First-principles data

Q: What does r²SCAN+rVV10 with HSE06 band edges give for the CuInO₂ (112̄0)/SiGe (110) interface?
A: The valence band offset of the film with respect to the substrate is -1.71 eV and the conduction band offset of the film with respect to the substrate is -1.03 eV.